First-principles data

According to r2SCAN+rVV10, bcc Ta(110) grown on tetragonal BaSrTi$_{2}$O$_{6}$(100) [perovskite (110)] has a smallest cross-interface atomic separation of 2.08 Å and an interface dipole of 1.28 eV.
At the r2SCAN level, the (001) surface of UMn6Ge6 (space group Immm) shows a γ$_{surf}$ of 1.28 J/m2.
At the r2SCAN+rVV10 level, Ti2C (space group P42/mnm) (partner: MgO(001), face: (1 1 1)) shows an interfacial adhesion work with MgO(001) computed using r2SCAN+rVV10 of 1.91 J/m2.
At the r2SCAN+rVV10 level, monoclinic Nb$_{2}$Se(100) grown on orthorhombic LaInO$_{3}$(001), fit 2 shows a smallest cross-interface atomic separation of 1.97 Å and an interface dipole of 0.815 eV.
At the r2SCAN+rVV10 with HSE06 band edges level, the monoclinic SrBi$_{2}$O$_{4}$(100)/trigonal Tm$_{2}$O$_{2}$S(01-11) heterojunction (remark: 4f levels left out) shows a valence band offset (SrBi$_{2}$O$_{4}$ relative to Tm$_{2}$O$_{2}$S) of -0.402 eV and a conduction band offset (SrBi$_{2}$O$_{4}$ relative to Tm$_{2}$O$_{2}$S) of -1.00 eV.
According to r2SCAN+rVV10, Fm-3m RbBr(110) on Pnma CaZrO3(001) has a work of separation per unit area of 0.428 J/m2, a smallest cross-interface atomic separation of 2.75 Å and an interface dipole of -1.01 eV.
According to r2SCAN+rVV10 with HSE06 band edges, the monoclinic As$_{2}$S$_{3}$(010)/cuprite Cu$_{2}$O(110) heterojunction has a valence band offset (As$_{2}$S$_{3}$ relative to Cu$_{2}$O) of -1.28 eV and a conduction band offset (As$_{2}$S$_{3}$ relative to Cu$_{2}$O) of -0.531 eV.
At the r2SCAN+rVV10 with HSE06 band edges level, the trigonal SrMg$_{2}$Sb$_{2}$(0001)/hexagonal MoTe$_{2}$(0001) heterojunction shows a valence band offset (SrMg$_{2}$Sb$_{2}$ relative to MoTe$_{2}$) of 1.05 eV and a conduction band offset (SrMg$_{2}$Sb$_{2}$ relative to MoTe$_{2}$) of 1.14 eV.
At the r2SCAN+rVV10 level, Cmcm Pd3S(001) on P-3m1 Ge2Sb2Te5(0001) (remark: this method failed a lab check: work of separation) shows a work of separation per unit area of 1.20 J/m2.
At the r2SCAN+rVV10 level, B2 PrMg(110) grown on cubic La$_{2}$O$_{3}$(110) (remark: this method failed a lab check: work of separation) shows a work of separation per unit area of 1.34 J/m2.
At the r2SCAN+rVV10 level, 1T'-MoTe$_{2}$(001) grown on rhombohedral InSe(0001) shows a smallest cross-interface atomic separation of 3.82 Å and an interface dipole of -0.0917 eV.
At the r2SCAN+rVV10 with HSE06 band edges level, the Rh(001)/β-gallia-type Ga$_{2}$O$_{3}$(010) interface shows a barrier height Φ$_{Bn}$ of 1.25 eV.